First-principles data

When CuCr2O4 (I41/amd) (start: r²SCAN+U) is calculated with G0W0 from r²SCAN+U, the Eg (G₀W₀ on r²SCAN+U) is 1.51 eV, the minimum spin-conserving direct band gap (G0W0 on r2SCAN+U) is 1.57 eV, the CBM exchange splitting (G0W0, r²SCAN+U starting point) is 1.68 eV and the VBM spin splitting from G0W0 with an r2SCAN+U starting point is 1.42 eV.
When spinel CoFe2O4 (No. 227) (start: r²SCAN+U) is calculated with G0W0 from r²SCAN+U, the Eg (G₀W₀ on r²SCAN+U) is 1.76 eV, the minimum spin-conserving direct band gap (G0W0 on r2SCAN+U) is 2.78 eV, the CBM exchange splitting (G0W0, r²SCAN+U starting point) is 2.14 eV and the VBM spin splitting from G0W0 with an r2SCAN+U starting point is 1.02 eV.